Calculated properties

formula  symmetry  system  functional  remark  formation energy [eV]
S1 Se1 Sn1  P3m1  S_Sn (q = 0) center (site 3 of 4), 36-atom supercell, elemental reference states  PBEsol+D3(BJ)  doubtful: it includes the strain energy of another functional's geometry  1.9
La2Pt4Zn3Al  P-4m2  neutral La-on-Pt antisite (site 2 of 3), 30-atom cell, from the pure elements  r2SCAN-L  doubtful: it includes the strain energy of another functional's geometry  2.4
Y2SnN  R-3m  neutral Sn vacancy, 28-atom cell, from the pure elements  r2SCAN  -  2.1
Al4 B3 Ga1 N8  Cm  V_N (q = 0) center (site 5 of 8), 48-atom supercell, elemental reference states  r2SCAN+D3(BJ)-ATM  -  5.5
Au1 Bi1 Cs2  Cmcm  Bi_Au (q = 0) center, 32-atom supercell, elemental reference states  rMS-RPBEl  doubtful: it includes the strain energy of another functional's geometry  1.1
K2 Li2 O4 Pb1  C2/m  Liᵢ (q = 0) center, 27-atom supercell, elemental reference states  LDA  doubtful: it includes the strain energy of another functional's geometry  -1.1
Zr2Pt2GaAl  P-6m2  neutral Ga-on-Zr antisite, 36-atom cell, from the pure elements  PBEsol  -  1.4
Ca3 Ge3 Pt2  P2₁/m  V_Ca (q = 0) center (9-fold site), 32-atom supercell, elemental reference states  r2SCAN  -  2.9